Computed values

We ran HSE06 defect energies in mass action on a 4H-SiC sample with 10^19.3 aluminum impurity atoms per cubic centimeter, grown at an anion share of 1 and a temperature of 2000 °C and found that its log10 of the hole concentration in cm⁻³ is 18.10, its log10 of the compensating charge density in cm⁻³ is 15 and its chemical potential excess over saturation is -0.647 eV.
When WS2, doped with 10^20.5 cm⁻³ Nb, grown at 1100 °C with anion share 0.8 is calculated with our DFT code (r²SCAN), the log10 of the hole concentration in cm⁻³ is 20.50, the solid solubility as log10(atoms/cm³) is 20.87 and the chemical potential excess over saturation is -0.277 eV.
When CuGaO2:Mg (N_Mg = 10^20.4 cm⁻³, T_growth = 670 °C, anion share = 0.4, Cu share = 1) is calculated with our DFT code (r²SCAN), the log10 of the hole concentration in cm⁻³ is 19.03, the solid solubility as log10(atoms/cm³) is 21.48 and the chemical potential excess over saturation is -0.512 eV.
When cadmium-doped GaSe with a dopant concentration of 10^19 cm⁻³, grown at 650 °C and anion share 1 is calculated with VASP (PBEsol with hybrid band edges), the log10 of the hole concentration in cm⁻³ is 16.17, the log10 of the compensating charge density in cm⁻³ is 18.66, the solid solubility as log10(atoms/cm³) is 16.83 and the chemical potential excess over saturation is 0.564 eV.
We ran VASP (PBEsol with hybrid band edges) on lithium-doped SnSe with a dopant concentration of 10^17 cm⁻³, grown at 700 °C and anion share 1 and found that its log10 of the hole concentration in cm⁻³ is 19.75 and its log10 of the compensating charge density in cm⁻³ is 15.94.
We ran VASP (PBEsol with hybrid band edges) on germanium containing 10^19.9 gallium atoms per cm³, grown in a 10^−4 bar hydrogen atmosphere at 900 °C and then heat-treated at 600 °C and found that its log10 of the hole concentration in cm⁻³ is 19.90, its acceptor level EA is 0.00817 eV, its log10 of the compensating charge density in cm⁻³ is 12.85 and its chemical potential excess over saturation is -0.519 eV.
When GaAs, doped with 10^19.09 cm⁻³ Be, grown at 720 °C with anion share 0.53 and 10^−1 bar of hydrogen, annealed at 550 °C is calculated with VASP (PBEsol), the log10 of the hole concentration in cm⁻³ is 19.09, the acceptor level EA is 0.0202 eV, the log10 of the compensating charge density in cm⁻³ is 13.24 and the chemical potential excess over saturation is -0.708 eV.
We ran our DFT code (r²SCAN) on zinc-doped GaAs with a dopant concentration of 10^16 cm⁻³, grown at 850 °C and anion share 0.45 and found that its log10 of the hole concentration in cm⁻³ is 16.01, its acceptor level EA is 0.0222 eV and its chemical potential excess over saturation is -1.68 eV.
We ran HSE (33% exact exchange) defect energies in mass action on sodium-doped SnS with a dopant concentration of 10^18.35 cm⁻³, grown at 380 °C and anion share 1 and found that its log10 of the hole concentration in cm⁻³ is 18.67, its log10 of the compensating charge density in cm⁻³ is 12.18, its solid solubility as log10(atoms/cm³) is 19.37 and its chemical potential excess over saturation is -0.231 eV.
We ran our DFT code (r²SCAN) on zinc-doped GaAs with a dopant concentration of 10^18.45 cm⁻³, annealed at 550 °C after growth at 600 °C, an anion share of 0.45 and a hydrogen partial pressure of 10^−1 bar and found that its log10 of the hole concentration in cm⁻³ is 18.45 and its chemical potential excess over saturation is -0.709 eV.
When ZnTe co-doped with 10^20.6 cm⁻³ As and 10^20.5 cm⁻³ In and grown at 1000 °C with an anion share of 0.25 is calculated with VASP (PBEsol), the log10 of the hole concentration in cm⁻³ is 19.91, the solid solubility as log10(atoms/cm³) is 20.78 and the chemical potential excess over saturation is -0.185 eV.
When GaAs-based alloy (AlAs fraction: 43%, dopant: Mg, doping level: 10^18/cm³, growth temp.: 800 °C, anion share: 0.5) is calculated with VASP (PBEsol with hybrid band edges), the log10 of the hole concentration in cm⁻³ is 17.89, the acceptor level EA is 0.0364 eV and the chemical potential excess over saturation is -0.134 eV.
When niobium-doped MoS2 with a dopant concentration of 10^20.67 cm⁻³, grown at 1100 °C and anion share 0.85 is calculated with VASP (PBEsol with hybrid band edges), the log10 of the hole concentration in cm⁻³ is 20.67 and the chemical potential excess over saturation is 0.103 eV.
When synthetic diamond (C) grown at 900 °C and containing boron impurities at 10^18.8 per cm³ is calculated with VASP (PBEsol), the log10 of the hole concentration in cm⁻³ is 17.50, the solid solubility as log10(atoms/cm³) is 18.80 and the chemical potential excess over saturation is 0.00149 eV.
When ZnTe, doped with 10^20 cm⁻³ As, grown at 650 °C with anion share 0.2 is calculated with VASP (PBEsol), the log10 of the hole concentration in cm⁻³ is 20.00, the acceptor level EA is 0.0447 eV, the log10 of the compensating charge density in cm⁻³ is 13.98 and the chemical potential excess over saturation is -0.0401 eV.
When WSe2, doped with 10^20.55 cm⁻³ Ta, grown at 1100 °C with anion share 0.7 is calculated with our DFT code (r²SCAN), the log10 of the hole concentration in cm⁻³ is 20.55, the solid solubility as log10(atoms/cm³) is 21.02 and the chemical potential excess over saturation is -0.316 eV.
When Ge with 10% Si, doped with 10^15.2 cm⁻³ Zn, grown at 425 °C is calculated with VASP (PBEsol), the log10 of the hole concentration in cm⁻³ is 18.86 and the acceptor level EA is 0.0263 eV.
We ran VASP (PBEsol with hybrid band edges) on silver-doped SnS with a dopant concentration of 10^20.3 cm⁻³, grown at 700 °C and anion share 1 and found that its log10 of the hole concentration in cm⁻³ is 20.28, its acceptor level EA is 0.00140 eV, its log10 of the compensating charge density in cm⁻³ is 18.05 and its chemical potential excess over saturation is 0.171 eV.
When ZnTe co-doped with 10^18.3 cm⁻³ As and 10^17 cm⁻³ Cl and grown at 625 °C with an anion share of 0.8 is calculated with our DFT code (r²SCAN), the log10 of the hole concentration in cm⁻³ is 18.25, the acceptor level EA is 0.0447 eV and the chemical potential excess over saturation is 0.259 eV.
We ran VASP (PBEsol with hybrid band edges) on WS2-based alloy (WSe2 fraction: 10%, dopant: Nb, doping level: 10^20.6/cm³, growth temp.: 1000 °C, anion share: 0.75) and found that its log10 of the hole concentration in cm⁻³ is 20.60, its acceptor level EA is 0.182 eV and its chemical potential excess over saturation is 0.113 eV.
When AlAs with 50% GaAs, doped with 10^20.7 cm⁻³ Be, grown at 875 °C with anion share 1 is calculated with VASP (PBEsol with hybrid band edges), the log10 of the hole concentration in cm⁻³ is 19.60, the solid solubility as log10(atoms/cm³) is 19.51 and the chemical potential excess over saturation is 0.322 eV.
We ran VASP (PBEsol with hybrid band edges) on sodium-doped SnO with a dopant concentration of 10^19.1 cm⁻³, grown at 620 °C and anion share 1 and found that its log10 of the hole concentration in cm⁻³ is 18.95, its log10 of the compensating charge density in cm⁻³ is 15.1 and its chemical potential excess over saturation is -0.0110 eV.
When GaSb, doped with 10^18.85 cm⁻³ Be, grown at 600 °C with anion share 0.5 is calculated with VASP (PBEsol), the log10 of the hole concentration in cm⁻³ is 19.43, the log10 of the compensating charge density in cm⁻³ is 14.11 and the chemical potential excess over saturation is -0.479 eV.
We ran VASP (PBEsol) on Ge, doped with 10^19.95 cm⁻³ Al, grown at 1100 °C and found that its log10 of the hole concentration in cm⁻³ is 19.95, its acceptor level EA is 0.00692 eV and its chemical potential excess over saturation is -0.727 eV.